1. CuLa2Te4 (P21), neutral copper monovacancy: r2SCAN+rVV10 change in net magnetic moment per vacancy 0.00 μB
2. ordered TiGe0.5Si0.5 (P21/m), neutral titanium monovacancy: r2SCAN change in net magnetic moment per vacancy 0.00 μB
3. O7V2Zn2 (P-1), neutral oxygen monovacancy: r2SCAN change in net magnetic moment per vacancy 2 μB
4. Al2Ca4O11Si2 (C2), neutral oxygen monovacancy: r2SCAN change in net magnetic moment per vacancy 0.00 μB
5. half-Heusler PtSnTi, neutral platinum monovacancy: r2SCAN change in net magnetic moment per vacancy 0.00 μB
6. CdSc2Se4 (Fd-3m), neutral Se vacancy: r2SCAN change in net magnetic moment per vacancy 0.00 μB
7. PbSb2Te4 (R-3m), neutral antimony monovacancy: r2SCAN+rVV10 change in net magnetic moment per vacancy 0.00 μB
8. CaNiGe2O6 (C2/c), neutral O vacancy: r2SCAN+U change in net magnetic moment per vacancy 0.00 μB
9. Mg3CdSe4 (P-43m), neutral Se vacancy: HSE06 change in net magnetic moment per vacancy 0.00 μB
10. LaHfPt (I4/mmm), neutral La vacancy: r2SCAN change in net magnetic moment per vacancy 0.00 μB
11. InSc2Se (P63/mmc), neutral selenium monovacancy: r2SCAN+rVV10 change in net magnetic moment per vacancy 0.00 μB
12. InNi2O6Sb (R3), neutral oxygen monovacancy: r2SCAN change in net magnetic moment per vacancy 0.00 μB